Calculations on Sr2Cu2In [Immm] with r2SCAN yield a Drude plasma frequency of 3.77 eV, an RMS Fermi velocity of 5.31 ×10⁵ m/s, a ρ·λ of 20.9 ×10⁻¹⁶ Ω m², a minimum plasma frequency of 2.60 eV, a maximum plasma frequency of 4.72 eV and a resistivity scaling figure of merit ρλ for the best axis of 14.9 ×10⁻¹⁶ Ω m².

Calculations on Ti$_{6}$C$_{5}$ [C2/m] with r2SCAN yield a Drude plasma frequency of 3.35 eV, an RMS Fermi velocity of 4.16 ×10⁵ m/s, a ρ·λ of 19.1 ×10⁻¹⁶ Ω m², a minimum plasma frequency of 2.86 eV, a maximum plasma frequency of 3.75 eV and a resistivity scaling figure of merit ρλ for the best axis of 15.5 ×10⁻¹⁶ Ω m².